Simulation summary

- HfZrSn2Se8, sheet: PET-MAD-S 1.6 (machine-learned potential) energy of mixing from HfSnSe4 and ZrSnSe4 as such sheets -0.665 meV/atom